First-principles data

Compound	Case	Method	Remark	Result
gaseous CS2	name: carbon disulfide	r2SCAN-D4//ωB97X-D3(BJ)	not checked against measurements	AEA 0.47 eV; anion vertical detachment energy 1.28 eV
the gas-phase reaction BCl2(NSi2H6) → BCl2 + NSi2H6	NSi2H6: disilylamido	a collision-limit estimate on ωB97M(2)//PBE0-D3(BJ)	not checked against measurements	upper bound on log10(k∞/s⁻¹) at 200 °C -43.2; upper bound on log10(k∞/s⁻¹) at 300 °C -32.2; upper bound on log10(k∞/s⁻¹) at 400 °C -24.4
K atom inserted into amorphous AlN	q = +1, ensemble mean over amorphous models, lowest-energy site in each	DFT (r2SCAN)	this method missed its lab check; a learned potential made the glass	d_min(K–X), X = any neighbouring atom 2.52 Å
O interstitial in amorphous In-Zn-O (In:Zn = 2:1)	mean across sites	DFT (r2SCAN)	a learned potential made the glass; not checked against measurements, and a related check on crystals missed; the RPA puts such levels lower in energy	E_c − ε(0/2−) 0.44 eV
antipolar Pbca phase of ZrO2 with Gd substituted on 6.25% of the cation sites and 1.56% of the O sites vacant for charge compensation	coherent with the (111) plane of the polar phase at +1% biaxial strain, in its own most stable orientation, one SQS supercell (Zr30Gd2O63)	r2SCAN+rVV10	not checked against measurements	minimum pseudocubic lattice parameter 5.083 Å; intermediate pseudocubic lattice parameter 5.138 Å; longest cell edge in the pseudocubic setting 5.292 Å
bare Mo(110)	surface Mo atom (bonded to 10 Mo, and to Cl of the adsorbate; level with the adsorbate-free surface's top heavy atom; one of 8 alike) beside the adsorbed product of the step MoCl3* → MoCl2* + Cl* (earlier: MoCl5 dissociates at its bond to Cl, then the fragment gives Cl to the face), coverage 0.89 per nm²	PBEsol ΔSCF on r2SCAN+rVV10 geometries	its lab check passed, but had no case like this; the product may have lower forms	Mo 3d5/2 binding energy (referenced to the Fermi level, calibrated to one measured line) 227.74 eV; binding energy offset of the molybdenum 3d5/2 photoemission peak from the substrate's own peak -0.16 eV
gas-phase reaction WHF3 → WF2 + HF	-	PBE0-D3(BJ)	-	transition-state imaginary wavenumber (magnitude) 984 cm^-1; breaking W-H bond length in the transition state 1.875 Å; breaking W-F bond length in the transition state 2.158 Å; r‡(F···H), forming 1.119 Å
non-crystalline In–Ga–Zn oxide with [In]:[Ga]:[Zn] = 1:3:2	Zn atom (bonded to 4 O; 3.16 Å from the defect) at interstitial H (charge -1; as a hydroxyl; nearest metals Zn at 2.4 Å, In at 2.7 Å, In at 2.8 Å, Ga at 2.8 Å and Ga at 3.0 Å)	HSE06 on r2SCAN geometries	such values missed their lab check; a learned potential made the glass; it may ionize in a larger cell; metals trap two of the electrons, and in HSE06 such forms are almost never as stable as charge +1; the sign means little, as η is near 1	C_Q(⁶⁷Zn) 20.9 MHz